Calculated properties

Mo3SnTe8, sheet
functional: PBE+D3(BJ)
length of lattice vector a: 3.503 Å
b: 6.259 Å
average distance from each atom to its closest neighbor: 2.778 Å
geometric thickness (center to center of the outermost atoms): 11.30 Å

Sc6SSe4Te4, two-dimensional (2D) nanosheet
functional: LDA
remark: doubtful
electron band mass: 0.58 m_0

scheelite-type HfGeO4
functional: PBEsol
lowest optical phonon frequency at Γ (imaginary shown as negative): 142.1 cm⁻¹
average high-frequency dielectric constant: 4.701
polarization-averaged long-wavelength refractive index: 2.168
optical anisotropy Δn (n_e − n_o): -0.065

W5Si3 (space group I4/mcm, tetragonal), +2% uniaxial strain along [001]
functional: PBEsol
length of lattice vector a: 9.547 Å
c-axis lattice parameter: 5.037 Å
ρ_calc: 14.52 g/cc
average distance from each atom to its closest neighbor: 2.519 Å
shortest W–X distance (X in the first shell): 2.519 Å
d_max from W to its first coordination shell: 3.236 Å
experimental value: unstrained W5Si3 (W5Si3 type, I4/mcm): a = 9.645, c = 4.97 Å; unstrained W5Si3 (W5Si3-type, D8m, I4/mcm): density = 14.56 g/cm³ (X-ray)

PtPd2Fe (space group Pmmm, orthorhombic), -0.8% uniaxial strain along [010]
functional: PBEsol
d_max from Pt to its first coordination shell: 2.736 Å
average lateral strain: 0.322 %

PbKAs (space group P6_3/mmc, hexagonal), on the lattice of KHgAs
functional: PBEsol
average distance from each atom to its closest neighbor: 2.949 Å
Pb-site bond length averaged over the 3 nearest neighbours: 2.618 Å

Cu3Au-type AuAg3
functional: EAM (force field)
mean atomic volume: 17 Å3/atom

ordered Hf0.5Zr0.5Ni3 (space group P-6m2, hexagonal), +3% uniaxial strain along [11-20], other dimensions held
functional: revPBE
electronic DOS in a window of about ±0.2 eV centered on the Fermi energy: 0.267 states/eV per atom

rock-salt GeS (space group Fm-3m, cubic), at 10 GPa
functional: PET-OMAD-S (machine-learned potential)
remark: without LO-TO splitting
top zone-centre optical mode: 116 cm⁻¹

NiCo2RuSi8 (space group C2/m, monoclinic), +1% biaxial strain in the (010) plane
functional: GFN1-xTB (tight binding)
mean atomic volume: 15 Å3/atom

CdCuGe2O6 (space group R3, rhombohedral)
functional: PBE
net magnetic moment μ: 0.1 μB/atom

GaSbSeTe2 (space group Imm2, orthorhombic)
functional: PBEsol
mean atomic volume: 27 Å3/atom